| Formula | Space group | Case | Theory | Remark | Result | observed |
|---|---|---|---|---|---|---|
| HfPtSe₄ | No. 10 | pressure: 8 GPa | r²SCAN+rVV10 | doubtful | density of electronic states g(E) within roughly 0.2 eV on either side of the Fermi level 0.056 states/eV per atom | - |
| L10 FeNi | P4/mmm | +2% biaxial strain in the (001) plane, other dimensions held | AM05 | - | density of electronic states g(E) within roughly 0.2 eV on either side of the Fermi level 0.652 states/eV per atom; mean Fermi speed 4.596 10⁵ m/s; spin polarization P close to the Fermi level -43.55 %; max. atomic spin moment m_s 2.623 μ_B; energy difference ΔE with respect to the unstrained lattice 11.25 meV per atom; mean in-plane stress σ_∥ (positive = tensile) 8.094 GPa | unstrained Fe0.5Ni0.5 (alloy, Fm-3m): ordered moment = 2.6 μB (for Fe, neutron diffraction and magnetometry) |
| Mg₂TiZrO₆ | No. 124 | - | DFT-PBEsol | - | heat of formation -2.78 eV atom⁻¹ | - |
| ScInN2 | P-3m1 | - | DFT-PBEsol | - | average electron effective mass 0.38 m_0 | - |
| SiGe | No. 166 | [0001] axis strained uniaxially by +0.5% | DFT (LDA) | - | calculated bandgap 0.27 eV | Si0.5Ge0.5 (alloy, amorphous): optical gap = 1.43 eV (film, hydrogenated a-Si,Ge:H, about 50 at.% Ge, magnetron sputtered, Tauc plot) |
| Cd₂MgSe₃ | No. 156 | +4.5% axial strain along [1-100] at fixed cross-section | r²SCAN0 | doubtful: it includes the strain energy of another functional's geometry | energy difference ΔE with respect to the unstrained lattice 9.230 meV per atom | - |
| GeInSbS₄ | No. 119 | - | DFT (LDA) | - | average volume per atom 21.4 Å3/atom | - |
| La₂ScTaO₇ | No. 65 | using the La₂LuTaO₇ cell parameters | DFT-r2SCAN | - | calculated smallest valence-to-conduction band gap at the same k-point 3.151 eV | - |
| InAl₃O₆ | No. 146 | (0001) plane strained biaxially by +2.4%, remaining dimensions unchanged | DFT-PBEsol | - | mean nearest-neighbor separation 1.931 Å; shortest In–neighbor distance in the first coordination shell 2.100 Å; distance from In to its farthest first-shell neighbor 2.306 Å | - |
| NbNi₃ | No. 221 | pressure: 7.5 GPa | RPBE | - | net magnetization 0.16 Bohr magnetons per atom | - |
| Hf₄SSe₆Te | No. 156 | [1-100] axis strained uniaxially by +3% | PBE+D3(BJ) | - | a-axis lattice constant 3.789 Å; cell length c 24.37 Å; volumetric mass density 7.516 g cm⁻³; mean nearest-neighbor separation 2.662 Å; shortest Se–neighbor distance in the first coordination shell 2.643 Å; distance from Se to its farthest first-shell neighbor 2.715 Å | - |
| LaFeAl₂O₆ | No. 121 | - | DFT (LDA) | not the ground state | net magnetization 0.50 Bohr magnetons per atom | - |